{"compound": "tetragonal TiWCr2N2", "space_group": "#99", "method": "PBEsol+DMFT", "largest lasting moment of a d shell in the paramagnet [μB]": 0.255, "largest instantaneous moment of a d shell [μB]": 1.982, "mass enhancement of the quasiparticles": 1.233}
{"compound": "hexagonal La2PdNiSb2(11-20) surface", "space_group": "#187", "system": "d_slab = 4.5 Å", "method": "PBEsol+DMFT", "largest lasting moment of a d shell in the paramagnet [μB]": 0.029, "largest instantaneous moment of a d shell [μB]": 0.952}
{"compound": "hexagonal MnPtGe(11-20) surface", "space_group": "#187", "system": "d_slab = 8.5 Å", "method": "PBEsol+DMFT", "largest lasting moment of a d shell in the paramagnet [μB]": 3.746, "largest instantaneous moment of a d shell [μB]": 3.866}
{"compound": "hexagonal Ti4SnN2O", "space_group": "#187", "method": "PBEsol+DMFT", "largest lasting moment of a d shell in the paramagnet [μB]": 0.132, "largest instantaneous moment of a d shell [μB]": 1.557, "mass enhancement of the quasiparticles": 1.214}
{"compound": "trigonal Mo2V2S3Se5", "space_group": "#156", "method": "PBEsol+DMFT", "largest lasting moment of a d shell in the paramagnet [μB]": 0.544, "largest instantaneous moment of a d shell [μB]": 1.860}
{"compound": "hexagonal Sr3MnN3(0001) surface", "space_group": "#176", "system": "d_slab = 10.4 Å", "method": "PBEsol+DMFT", "largest lasting moment of a d shell in the paramagnet [μB]": 1.946, "largest instantaneous moment of a d shell [μB]": 2.421}
{"compound": "NiO2F", "space_group": "C2221", "system": "neutral O interstitial, 32-atom cell", "method": "PBEsol+DMFT", "largest lasting moment of a d shell in the paramagnet [μB]": 1.541, "largest instantaneous moment of a d shell [μB]": 1.749}
{"compound": "hexagonal magnesium boronitride", "system": "point defect Cr_Mg (4-fold site), 1/18 substitution", "method": "PBEsol+DMFT", "largest lasting moment of a d shell in the paramagnet [μB]": 3.785, "largest instantaneous moment of a d shell [μB]": 3.864}
{"compound": "trigonal CoAg3Cu2(11-20) surface", "space_group": "#156", "system": "d_slab = 4.1 Å", "method": "PBEsol+DMFT", "largest lasting moment of a d shell in the paramagnet [μB]": 1.804, "largest instantaneous moment of a d shell [μB]": 1.931, "mass enhancement of the quasiparticles": 3.892}
{"compound": "tetragonal BaYCo4P4", "space_group": "#123", "system": "neutral point defect N_i, 40-atom host supercell", "method": "PBEsol+DMFT", "largest lasting moment of a d shell in the paramagnet [μB]": 0.302, "largest instantaneous moment of a d shell [μB]": 1.391}
{"compound": "tetragonal Ag2MnSnS4", "space_group": "#121", "method": "PBEsol+DMFT", "largest lasting moment of a d shell in the paramagnet [μB]": 4.457, "largest instantaneous moment of a d shell [μB]": 4.506}
{"compound": "V2Ru3", "space_group": "I4/mmm", "method": "PBEsol+DMFT", "largest lasting moment of a d shell in the paramagnet [μB]": 0.134, "largest instantaneous moment of a d shell [μB]": 1.775}